Computed values

## elementary step WO2Cl* + * → WOCl* + O* on tetragonal WSi2(112) with Si termination
RPBE//rev-vdW-DF2 results
remark: the saddle has no imaginary mode on a rigid slab
activation barrier relative to the adsorbed reactant: 1.24 eV

## gaseous RuCl2(CO)3, name: tricarbonyldichlororuthenium
ωB97M-V//ωB97X-D3(BJ) results
cation relaxation energy (E_relaxed − E_neutral geometry): -0.45 eV
anion energy change on optimisation from the neutral molecule's geometry: -0.42 eV

## amorphous In-Zn oxide (In:Zn = 1:5), Zn atom (bonded to 4 O; 2.26 Å from the defect) at an O vacancy holding one H (charge +1; as H on metal; the missing O was bonded to 1 In and 4 Zn; nearest metals Zn at 1.8 Å, Zn at 2.2 Å, In at 2.2 Å, Zn at 2.6 Å and Zn at 2.7 Å)
r²SCAN results
remark: not checked against measurements; a learned potential made the glass; without the cell's charged background, about 0.2 eV higher per unit of positive charge; with the core hole its sign may differ
initial-state chemical shift of the Zn 1s binding energy from its mean in the defect-free film: 0.09 eV
initial-state contribution to the Zn 1s binding energy shift, referenced to the same atom with no defect present: -0.23 eV

## acetylacetone (enol) adsorbed on bare α-quartz SiO2(0001), closed by siloxane bridges, non-dissociative adsorption, θ = 0.70 nm⁻²
HSE06-D3//r²SCAN+rVV10 results
remark: not checked against measurements
binding energy to the surface (negative if bound): -0.55 eV

## 3C-SiC in F-43m, Ni on Si's site, charge +2, no free-carrier scattering, 1e20 defects/cm³
HSE06 (partly with r²SCAN force constants) + T-matrix and Boltzmann transport results
remark: the same calculation in r2SCAN missed its lab check on dopants that give free carriers; the defect's scattering is probably a little low; may not be converged in the phonon mesh; from a small supercell, whose images affect the defect strongly
κ_L reduction at 300 K: 53 %
extra thermal resistivity at T = 300 K: 2.1 m K/kW

## first intermediate in the aqueous cleavage of the Si-Si bond of SiH-Si at a corner of a ten-atom cage cut from silicon and capped with H, as on a (111) face (a cluster model of silicon) by F⁻, 3 further explicit waters, etchant at 1 mol/L, associative path; at this point: adduct
B3LYP-D4/C-PCM results
Si(central)–Si(leaving) bond length: 2.436 Å
length of the new Si-F bond: 2.111 Å
angle of the new bond relative to the bond to the leaving group: 174 deg

## Sc + Au system (two neutral atoms in free space), energetically most favorable electronic state identified
scalar-relativistic r²SCAN results
E(next) − E(lowest) for the electron configurations found at R = 1.2 Å: 0.80 eV
E(next) − E(lowest) for the electron configurations found at R = 1.3 Å: 0.36 eV
E(next) − E(lowest) for the electron configurations found at R = 1.4 Å: 0.04 eV
E(next) − E(lowest) for the electron configurations found at R = 1.5 Å: 0.26 eV
E(next) − E(lowest) for the electron configurations found at R = 1.6 Å: 0.02 eV
E(next) − E(lowest) for the electron configurations found at R = 1.8 Å: 0.03 eV

## the gas-phase dissociative electron attachment e⁻ + Ru(CO)2(PH3) → Ru(CO)2⁻ + PH3
CCSD(T)//ωB97X-D3(BJ) results
remark: not checked against measurements
thermochemical reaction threshold ΔE(0 K): 0.10 eV

## single H atom trapped in an O vacancy in amorphous InGaZnO4, cooled at 3 K/ps, charge state -1, H bonded to two In atoms (1.80 and 2.16 Å), closest O 2.42 Å away from H
r²SCAN results
remark: a learned potential made the glass; this method's wavenumbers just missed their lab check
harmonic ν_max of H: 1612 cm-1
net atomic charge of H from Bader analysis: -0.47 e

## F adsorbed on clean Ge(100)-p(2×2) with tilted dimers, 15.6 atoms/nm², removal of one surface atom as GeF3(g), 1.28 nm^2 surface supercell
HSE06//r²SCAN+rVV10 results
remark: not checked against measurements; a rebuilt layer, which a real surface needn't reach; an upper bound
removal energy at the easiest site found, with any ligands taken from the surface: 2.19 eV

## Cu substituting for Co at the coincidence interface of Si-terminated CoSi2(111) with N-terminated WC-type TaN(0001), Γ = 1/0.86 atoms/nm², 7:12 interface supercell, twisted by 10.9°, TaN lattice strained -2.2% and -2.2%
r²SCAN results
remark: not checked against measurements; an idealized interface, with no sites tried inside the TaN; a lower structure may exist; the clean interface may be only metastable; the conductor would break within itself first; the fracture surfaces are metastable
ΔE_seg (substitutional site in bulk CoSi2 → TaN fracture surface, < 0 if bound): 0.88 eV

## surface reaction Ti(C2H4)(CH3)Cl2(a) → Ti(CH3)Cl2(a) + C2H4(a) over Al-terminated TiAl(110) (γ phase)
RPBE//rev-vdW-DF2 results
activation barrier relative to the adsorbed reactant: 0.59 eV

## hexagonal intermetallic NbAu2 in P6/mmm, grain-boundary-free, perfectly rough surfaces (p = 0), orientationally averaged
PBEsol + a Boltzmann size-effect model results
remark: not checked against measurements; its bulk resistivity comes from a calculation that missed its lab check; the phonons aren't converged; the lattice has imaginary phonons at 295 K in one or more functionals
ρ(295 K) of a square wire, w = h = 5 nm: 64.7 micro-ohm cm
ρ(295 K) of a square wire, w = h = 10 nm: 41.7 micro-ohm cm
ρ(295 K) of a square wire, w = h = 20 nm: 30.1 micro-ohm cm
ρ(295 K) of a square wire, w = h = 50 nm: 23.3 micro-ohm cm

## clean (001)-oriented C54 TiSi2 surface, F atom (in F3S; bonded to S; F-S 1.73 Å) of reacted SF6 (split into F3S (on Si) and 3 × F (on Ti)), coverage 0.64 × 10¹⁴ cm⁻²
r²SCAN ΔSCF on r²SCAN+rVV10 geometries results
remark: not checked against measurements; the thin slab distorts; the surface is metastable, as it has a lower form; other products may be lower; a charge-transfer final state, so the main line may lie higher
F 1s BE shift (after adding the work function of the surface without adsorbates, reference: F attached to S in SF6 vapor): -7.56 eV
final-state component ΔE_final of the F 1s shift from F bonded to S in SF6 gas, after addition of the work function of the surface without adsorbate: -3.74 eV

## lone zinc atom on a free-standing one-layer 1T-SnS2 membrane with one missing S atom in the top face
r²SCAN+rVV10 results
remark: not checked against measurements; may not be converged; a lower state that displaces an atom of the sheet isn't counted
cross-layer diffusion barrier from the global-minimum site: 1.69 eV

## amorphous In-Ga-Zn-O (In:Ga:Zn = 2:2:1), O atom (bonded to 2 Ga and 1 Zn; 3.71 Å from the defect) at interstitial H (charge -1; as H on metal; nearest metals In at 1.8 Å, Ga at 2.7 Å, In at 2.9 Å, Ga at 3.3 Å and Ga at 3.7 Å)
r²SCAN results
remark: not checked against measurements; a learned potential made the glass; usually not the lowest form at this charge; includes a lasting rearrangement of the glass; without the cell's charged background, about 0.2 eV higher per unit of positive charge; with the core hole its sign may differ
initial-state chemical shift of the O 1s binding energy from its mean in the defect-free film: 0.53 eV
initial-state contribution to the O 1s binding energy shift, referenced to the same atom with no defect present: -0.05 eV

## Co atom dissolved interstitially in amorphous InGaZnO4, for q = +3, averaged over cells with only the lowest-energy site of each counted
r²SCAN results
remark: this method missed its lab check; a learned potential made the glass
d_min(Co–X), X = any neighbouring atom: 1.81 Å

## the gas-phase dissociation Si(OH)2(OEt) → Si(OH)2 + OEt
ωB97M-V//ωB97X-D3(BJ) results
remark: not checked against measurements; a structure keeps a stray imaginary mode
bond dissociation energy at 0 K: 2.60 eV

## gaseous Ru(CO)(PMe3), name: carbonyl(trimethylphosphine)ruthenium
ωB97M-V//ωB97X-D3(BJ) results
r_rms (added-electron orbital, anion at its optimized geometry): 2.1 Å

## reaction Ru(acac)2(CO)2* → Ru(acac)2(CO)* + CO* on Ru(0001) precovered with 7.5 H per nm², 1.59 nm² cell, acac: acetylacetonate
harmonic transition-state theory on rev-vdW-DF2 results
remark: this method missed its lab check on clean surfaces' barriers; may be too fast, as any rise to the separated fragments isn't counted
log₁₀ of the forward rate constant k_f (s⁻¹) at 200 °C: 10.9
log₁₀ of the forward rate constant k_f (s⁻¹) at 300 °C: 11.3
log₁₀ of the forward rate constant k_f (s⁻¹) at 400 °C: 11.6

## CuAl2 in I4/mcm, free-standing 1.84 nm thick (110) film, 17 atomic layers, both faces Al-terminated and cut 1.35 Å above the next Al layer
RPBE on rescaled r²SCAN geometries results
remark: not checked against measurements
per-atom excess energy E_exc vs. bulk (0 K, extra atoms vs. Al metal): 0.099 eV atom⁻¹
excess energy per unit nominal surface area at 0 K with metallic aluminum as the reference for surplus atoms: 0.98 J m⁻²

## bare TiN(100), MoOF4 adsorbed, 1.16 nm² cell, gas at 10 Pa
transition-state theory on optB88-vdW//r²SCAN+rVV10 results
remark: not checked against measurements
log₁₀ of the equilibrium fractional surface coverage of the undissociated molecule at 250 °C, reactions excluded: 0.0

## cyclo[CCCH2CHCCCHCH]* + * → cyclo[CCCHCHCCCHCH]* + H* on IrAl(110) (Al/Ir-terminated)
RPBE//rev-vdW-DF2 results
activation barrier relative to the adsorbed reactant: 1.18 eV

## gaseous Co(CO)(NCMe), name: (acetonitrile)(carbonyl)cobalt
ωB97M-V//ωB97X-D3(BJ) results
remark: not checked against measurements
adiabatic ionization energy (AIE): 5.48 eV